DFT results

According to r2SCAN+rVV10, La$_5$Sr$_3$Li$_4$O$_{12}$ in Pm has a magnetization M of 0.00 μ_B/atom.
According to r²SCAN, AlCuZr in Imma has a magnetization M of 0.35 μ_B/atom.
According to r²SCAN, SrSi$_6$N$_8$ in Imm2 has a magnetization M of 0.00 μ_B/atom.
At the r²SCAN level, Ni$_9$U$_2$Nd in R-3m (remark: 4f moments left out) shows a magnetization M of 0.00 μ_B/atom.
At the r²SCAN level, CuYPbS$_3$ in Pnma shows a magnetization M of 0.00 μ_B/atom.
At the HSEsol level, sodalite-type C4A3 shows a magnetization M of 0.00 μ_B/atom.
At the r²SCAN level, IrNb$_{15}$C$_8$ in Cm shows a magnetization M of 0.00 μ_B/atom.
At the r²SCAN level, Hf$_3$NaN$_4$ in Cmmm shows a magnetization M of 0.00 μ_B/atom.
According to r²SCAN, GdLiS$_2$ in R-3m (remark: the magnetic order is undecided) has a magnetization M of 1.75 μ_B/atom.
According to r2SCAN+U, Co$_{36}$O$_{37}$ in Cm has a magnetization M of 1.51 μ_B/atom.
According to r²SCAN, Pd$_{14}$MnSb in P4/mmm has a magnetization M of 0.00 μ_B/atom.
According to HSE06, MoSmO$_4$F in P2$_1$/c (remark: 4f moments left out) has a magnetization M of 0.00 μ_B/atom.
At the r²SCAN level, Fe3Co4Ge in Im-3m shows a magnetization M of 1.96 μ_B/atom.
According to r2SCANh, Nb$_2$CaO$_4$ in Pbcm has a magnetization M of 0.00 μ_B/atom.
At the r2SCAN+rVV10 level, SnCdAg$_2$Se$_3$S in Pc shows a magnetization M of 0.00 μ_B/atom.
At the r²SCAN level, ZrInAl in I41/amd shows a magnetization M of 0.00 μ_B/atom.
According to r²SCAN, TaNi3Pt4 in I4/mmm (remark: the magnetic order is undecided) has a magnetization M of 0.00 μ_B/atom.
According to r²SCAN, Sc$_{15}$Ta$_{16}$O$_{64}$As in C2 has a magnetization M of 0.00 μ_B/atom.
According to r²SCAN, Co$_2$Gd$_3$Ge$_7$ in Cmmm has a magnetization M of 0.00 μ_B/atom.
At the r²SCAN level, TiCu$_{16}$Sr$_7$O$_{24}$ in Cm (remark: the magnetic order is undecided) shows a magnetization M of 0.00 μ_B/atom.
At the OFR2 level, Mg$_4$Sr$_3$Si$_4$ in Immm shows a magnetization M of 0.00 μ_B/atom.
According to r²SCAN, Al$_{72}$La$_{23}$Sr in P-6m2 has a magnetization M of 0.00 μ_B/atom.
At the r2SCAN+D4 level, Zr$_2$PCl$_2$ in P-3m1 shows a magnetization M of 0.00 μ_B/atom.
At the r²SCAN level, RuCuO$_4$ in P2$_1$/c shows a magnetization M of 0.00 μ_B/atom.